Q: What does CCSD(T)//ωB97X-D3(BJ) give for the gas-phase ion-pair formation e⁻ + c-C4H3F5 → C4H2F5⁺ (SMILES FC1[CH]C(F)(F)C1(F)F) (rearranged) + H⁻ + e⁻ (parent molecule: 1,1,2,2,3-pentafluorocyclobutane) (remark: not checked against measurements)?
A: The thermochemical threshold energy at 0 K is 11.86 eV.

Task: estimate the GGA-PBEsol result for Hf at the Σ5 (001) twist grain boundary in fcc Rh (one solute atom per 0.72 nm²) (remark: only its sign in r2SCAN was checked against measurements).
Answer: Rice-Wang change in the work of separation per solute atom (negative if embrittling) (solute left where the cleavage finds it) 0.26 eV

Q: What does r²SCAN give for an O atom (bonded to 1 In and 2 Ga; 2.97 Å from the defect) at an O vacancy (charge +2; the missing O was bonded to 1 In and 3 Ga; nearest metals Ga at 1.8 Å, Ga at 2.3 Å, In at 2.8 Å, Ga at 3.2 Å and Ga at 3.5 Å) in amorphous ternary oxide containing indium and gallium in a mole ratio of 1 to 2 (remark: such values missed their lab check; a learned potential made the glass)?
A: The quadrupole coupling C_Q of ¹⁷O is 3.87 MHz and the field-gradient asymmetry η is 0.85.

Q: What does rev-vdW-DF2 give for Ru6 cluster adsorbed on monolayer MoTe2 (unreacted with the surface) (remark: the same calculation in r2SCAN+rVV10 missed its lab check; rests on an intact structure that is metastable against reacting with the surface; its magnetic state differs between methods; the flat form isn't level)?
A: The energy of the heaped or upright form less the flat-lying form is -0.99 eV.

Task: estimate the LAK on r2SCAN geometries result for a Zn atom (bonded to 4 O; 2.61 Å from the defect) at an O vacancy holding two H (charge +2; as one H on metal and a hydroxyl; the missing O was bonded to 2 In and 2 Zn; nearest metals Zn at 1.8 Å, In at 2.4 Å, In at 2.4 Å, Zn at 2.8 Å and Zn at 3.6 Å) in amorphous ternary oxide containing indium and zinc in a mole ratio of 1 to 5 (remark: such values missed their lab check; a learned potential made the glass).
Answer: quadrupole coupling C_Q of ⁶⁷Zn -22.6 MHz

Task: estimate the HISS result for interstitial H in amorphous In-Al-Zn-O with an In:Al:Zn atomic ratio of 3:1:2 (mean over sites) (remark: a learned potential made the glass; not checked against measurements).
Answer: transition level below conduction band (+1/-1, counting only the hydride at -1) -0.56 eV

Task: estimate the r2SCAN + a Boltzmann size-effect model result for orthorhombic LuAlSi (Cmcm, #63) ((001) top surface, current in that plane and perpendicular to [100], single crystal with fully diffuse surfaces) (remark: not checked against measurements; its bulk resistivity comes from a calculation that missed its lab check).
Answer: thin-film resistivity at 295 K (5 nm thick) 49.1 μΩ cm, thin-film resistivity at 295 K (10 nm thick) 37.9 μΩ cm and thin-film resistivity at 295 K (20 nm thick) 31.9 μΩ cm

Q: What does r2SCAN+rVV10 give for a gain peak (mostly the Ge-H stretch of GeH bonded to three Ge) in the infrared difference spectrum (after less before, reacting groups only, field normal to the surface, 20 cm-1 line width) of the step S-H* + HfCl4 → S-HfCl3* + HCl on SH/H-terminated Ge(100)-(2×1) (one of each per dimer, all SH on the same side of the dimer row) (1.3 nm² cell) (remark: the product may have lower forms)?
A: The harmonic wavenumber is 2106 cm-1.

Q: What does HSE give for fluorine substituting for oxygen paired with interstitial hydrogen (F_O–H_i) in theta-Al2O3 (charge -1, spin 1/2, on the O site with 3 Al at a mean 1.83 Å, about C1 symmetry, nucleus: O with 3 Al at 1.78 to 1.85 Å, 3.37 Å from the atom with the most spin) (remark: this charge is never the stable one)?
A: The net p spin on the atom (in its PAW sphere) is 0.022 electrons.

Task: estimate the rev-vdW-DF2 result for an ordered monolayer of the thiol C18H38S (R-SH → RS* + H*, R = octadecyl, H* on a surface anion) on clean monoclinic ZrO2(001) (3.73 molecules per nm², 1 per cell) (remark: this kind of calculation missed its lab check; such tilts were far too large).
Answer: tilt of the tails from the surface normal 50 degrees

Task: estimate the r²SCAN result for palladium substituting for magnesium (Pd_Mg) in cubic MgZn7Se8 (F-43m, #216) (an ordered alloy) (remark: this charge state isn't settled).
Answer: Bader charge of the Pd atom (defect charge +1) 0.35 e

Q: What does r2SCAN+rVV10 give for the band of the Sn-O stretch of OH bonded to Sn (the higher in wavenumber of 2 such; one mode per cell) at the reacting site before the step Sn-O-H* + HfCl4 → Sn-O-HfCl3* + HCl (earlier: SnCl4 binds at O-H and loses Cl as HCl, then H2O replaces the grafted group's Cl with OH, releasing HCl (three times)) on α-cristobalite SiO2(101) with 4.9 single silanols per nm² (1.6 nm² cell)?
A: The mean length of the stretching bonds is 1.960 Å and the Cartesian force constant between the bond's two atoms (along the bond) is 18.8 eV/Å².